DFT results

formula, space group, case, theory, remark, result
single H substituting for one O in amorphous In–Nb oxide of composition In:Nb = 5:1, -, mean over sites, DFT (r2SCAN), "a learned potential made the glass; not checked against measurements; the RPA puts such levels lower in energy; single trapped electrons weren't searched, and may be lower in hybrids; some of its traps are shallow in r2SCAN, and may ionise in a larger cell", transition level ε(+/-) measured down from the CBM -0.90 eV; EC − ε(+1/-1) after any downhill hop in each charge state -1.10 eV
interstitial H in a non-crystalline In-Ga-Zn mixed oxide (In:Ga:Zn = 1:1:2 by moles of metal), -, 162-atom sample no. 1, HISS, a learned potential made the glass; not checked against measurements, "charge transition level ε(+1/-1) below the CBM using the lowest-energy site of each charge state (-1 state restricted to the hydride) -0.61 eV; defect level +1/-1 below EC (positive = below the CBM), with each charge state at its minimum-energy site -0.42 eV"
2H-MoS2, "P63/mmc, hexagonal", sodium on the molybdenum site, hybrid DFT (HSE06), a lower state may be missing, transition level ε(-/2-) measured down from the CBM 0.47 eV
fluorine substituting for oxygen in amorphous InGaZnO4 with a low density of 4.75 g/cm³, -, "at an O site originally bonded to Ga at 1.88 Å, Zn at 2.01 Å, In at 2.26 Å, In at 2.45 Å", hybrid DFT (HSE06), a learned potential made the glass; not checked against measurements; one site in one model; one of its charges may have a lower form; includes a lasting rearrangement of the glass, transition level ε(+/-) measured down from the CBM -0.19 eV
"N-doped amorphous In-Ga-O (one N_O, In:Ga = 1:5)", -, mean over 8 sites with 3 Ga around the replaced O, hybrid DFT (HSE06), "a learned potential made the glass; not checked against measurements, and a related check on crystals missed; a single hole may be bound too weakly", transition level ε(+/0) measured down from the CBM 1.16 eV; transition level ε(0/-) measured down from the CBM 1.03 eV; transition level ε(+/0) measured from the VBM 2.02 eV; transition level ε(0/-) measured from the VBM 2.15 eV
O vacancy in amorphous In–Ga–O with a cation ratio In:Ga of 1:1, -, mean over sites, DFT (r2SCAN), "a learned potential made the glass; not checked against measurements; the RPA puts such levels lower in energy; some of its traps are shallow in r2SCAN, and may ionise in a larger cell", transition level ε(2+/0) measured down from the CBM -0.48 eV
Pb on N's site in free-standing monolayer h-BN, -, -, rev-vdW-DF2, the conduction band edge is a weakly bound state; such values missed their lab check, transition level ε(2+/+) measured down from the CBM 6.26 eV; transition level ε(+/0) measured down from the CBM 3.42 eV; transition level ε(0/-) measured down from the CBM 1.19 eV
interstitial O in amorphous In-Ga-O with an In/Ga atomic ratio of 3/1, -, "at a site where it rests at charge 0 as a peroxide ion, with O bonded to In at 2.11 Å, In at 2.13 Å, and O bonded to In at 2.12 Å, Ga at 2.14 Å", DD-PBE0, "a learned potential made the glass; not checked against measurements, and a related check on crystals missed; one site in one model; includes a lasting rearrangement of the glass", transition level ε(0/2-) measured down from the CBM 1.15 eV
an interstitial O2 molecule in amorphous In-Zn oxide (In:Zn = 1:1), -, "at a site beside a void where it rests at charge 0 as a triplet O2 molecule, with O bonded to no metal, and O bonded to In at 2.41 Å, In at 2.62 Å", HISS, "a learned potential made the glass; not checked against measurements, and a related check on crystals missed; one site in one model", transition level ε(0/2-) measured down from the CBM 0.84 eV; transition level ε(0/-) measured down from the CBM 1.36 eV; transition level ε(-/2-) measured down from the CBM 0.32 eV
"Cl-doped amorphous Ga-Zn-O (one Cl_O, Ga:Zn = 1:1)", -, "at an O site originally bonded to Ga at 1.85 Å, Ga at 1.89 Å, Zn at 1.97 Å", HSE06 (relaxed in HSE06), a learned potential made the glass; not checked against measurements; one site in one model; one of its charges may have a lower form; includes a lasting rearrangement of the glass, transition level ε(+/-) measured down from the CBM -0.27 eV
N_O in amorphous In-Ga-Zn-O (In:Ga:Zn = 1:1:4), -, "at an O site originally bonded to Ga at 1.83 Å, Zn at 1.98 Å, In at 2.05 Å", DD-PBE0, "a learned potential made the glass; not checked against measurements, and a related check on crystals missed; one site in one model; includes a lasting rearrangement of the glass", transition level ε(+/-) measured down from the CBM 0.68 eV
interstitial H in amorphous In-Ge-O with an In/Ge atomic ratio of 5/1, -, 155-atom sample no. 3, HISS, a learned potential made the glass; not checked against measurements, "charge transition level ε(+1/-1) below the CBM using the lowest-energy site of each charge state (-1 state restricted to the hydride) -0.73 eV; defect level +1/-1 below EC (positive = below the CBM), with each charge state at its minimum-energy site -0.41 eV"
interstitial H in amorphous In2O3 (in cells of 150 atoms), -, mean over sites, DD-PBE0, "a learned potential made the glass; not checked against measurements; some of its traps are shallow in r2SCAN, and may ionise in a larger cell", transition level ε(+/-) measured down from the CBM -1.08 eV; EC − ε(+1/-1) after any downhill hop in each charge state -1.11 eV
interstitial O in amorphous In-Ga-Zn oxide (In:Ga:Zn = 2:1:3), -, "at a site where it rests at charge 0 as a peroxide ion, with O bonded to Zn at 2.01 Å, Ga at 2.13 Å, Zn at 2.39 Å, and O bonded to Zn at 1.98 Å, Zn at 2.09 Å, In at 2.50 Å", HSE06 (relaxed in HSE06), "a learned potential made the glass; not checked against measurements, and a related check on crystals missed; the RPA puts such levels lower in energy; one site in one model; includes a lasting rearrangement of the glass", transition level ε(0/2-) measured down from the CBM 0.42 eV
interstitial H in amorphous In-Si-O with an In/Si atomic ratio of 5/1, -, 155-atom sample no. 2, HISS, a learned potential made the glass; not checked against measurements, "charge transition level ε(+1/-1) below the CBM using the lowest-energy site of each charge state (-1 state restricted to the hydride) -0.71 eV; defect level +1/-1 below EC (positive = below the CBM), with each charge state at its minimum-energy site -0.32 eV"
an O vacancy in amorphous In-Zn oxide (In:Zn = 1:2), -, mean over samples, HISS, "a learned potential made the glass; not checked against measurements; some of its traps are shallow in r2SCAN, and may ionise in a larger cell", "defect level +2/0 below EC (positive = below the CBM), with each charge state at its minimum-energy site -0.15 eV"
interstitial O in a non-crystalline In-Ga-Zn mixed oxide (In:Ga:Zn = 2:3:1 by moles of metal), -, "at a site where it rests at charge 0 as a peroxide ion, with O bonded to Ga at 1.90 Å, In at 2.16 Å, and O bonded to Ga at 1.94 Å, Zn at 2.18 Å", DFT (r2SCAN), "a learned potential made the glass; not checked against measurements, and a related check on crystals missed; a single hole may be bound too weakly; one site in one model; includes a lasting rearrangement of the glass", transition level ε(0/-) measured down from the CBM 1.17 eV; transition level ε(-/2-) measured down from the CBM 1.29 eV; transition level ε(0/-) measured from the VBM 0.32 eV; transition level ε(-/2-) measured from the VBM 0.20 eV
O vacancy in amorphous In–W–O with a cation ratio In:W of 14:1, -, mean over 5 sites with 3 In around the O site, hybrid DFT (HSE06), "a learned potential made the glass; not checked against measurements; the RPA puts such levels lower in energy; single trapped electrons weren't searched, and may be lower in hybrids; some of its traps are shallow in r2SCAN, and may ionise in a larger cell; leaves out sites that trap nothing; at some sites another trap is over 1 eV lower", "transition level ε(2+/0) measured down from the CBM -0.27 eV; EC − ε(+2/0) after any downhill hop in each charge state -0.63 eV; thermodynamic +2/0 transition level measured down from the CBM, both charges on a single site -0.22 eV"
interstitial O in amorphous In-Zn-O with an In/Zn atomic ratio of 1/3, -, "at a site where it rests at charge 0 as a peroxide ion, with O bonded to Zn at 1.98 Å, Zn at 2.00 Å, and O bonded to Zn at 1.99 Å, In at 2.14 Å", HISS, "a learned potential made the glass; not checked against measurements, and a related check on crystals missed; one site in one model; includes a lasting rearrangement of the glass", transition level ε(0/2-) measured down from the CBM 0.90 eV; transition level ε(0/2-) measured from the VBM 2.14 eV
F_O in amorphous In-Ga-Zn-O (In:Ga:Zn = 1:4:1), -, "at an O site originally bonded to Ga at 1.82 Å, Ga at 2.03 Å, Ga at 2.18 Å, In at 2.34 Å", HISS, a learned potential made the glass; not checked against measurements; one site in one model, transition level ε(+/-) measured down from the CBM 0.06 eV
"hydrogen-occupied oxygen vacancy (one H) in a-In-Ga-Mg-O, metal atomic ratio In:Ga:Mg = 1:1:1", -, mean over sites, DFT (r2SCAN), "a learned potential made the glass; not checked against measurements; the RPA puts such levels lower in energy; some of its traps are shallow in r2SCAN, and may ionise in a larger cell", transition level ε(+/-) measured down from the CBM -0.47 eV; EC − ε(+1/-1) after any downhill hop in each charge state -0.59 eV
self-trapped holes (a peroxide at charge +2) in amorphous Ga-Zn oxide (Ga:Zn = 1:5), -, "on atoms within a few Å of an O site at the top of the valence band, originally bonded to Ga at 1.89 Å, Zn at 2.02 Å, Zn at 2.08 Å, Zn at 2.16 Å", hybrid DFT (HSE06), "a learned potential made the glass; not checked against measurements, and a related check on crystals missed; a single hole may be bound too weakly; one site in one model; includes a lasting rearrangement of the glass; a lower form of another sort isn't counted", transition level ε(2+/+) measured down from the CBM 0.59 eV; transition level ε(+/0) measured down from the CBM 2.43 eV; transition level ε(2+/+) measured from the VBM 1.97 eV; transition level ε(+/0) measured from the VBM 0.14 eV
orthorhombic GeSe, -, antimony on the germanium site, DD-RSH-CAM, this method missed its lab check, transition level ε(+/-) measured down from the CBM 0.20 eV
interstitial O in a non-crystalline In-Ga-Zn mixed oxide (In:Ga:Zn = 4:1:1 by moles of metal), -, "at a site where it rests at charge 0 as a peroxide ion, with O bonded to Zn at 2.01 Å, In at 2.21 Å, In at 2.65 Å, and O bonded to In at 2.20 Å, In at 2.26 Å", DFT (r2SCAN), "a learned potential made the glass; not checked against measurements, and a related check on crystals missed; a single hole may be bound too weakly; one site in one model; includes a lasting rearrangement of the glass", transition level ε(0/-) measured down from the CBM -0.07 eV; transition level ε(-/2-) measured down from the CBM 0.65 eV; transition level ε(-/2-) measured from the VBM 0.62 eV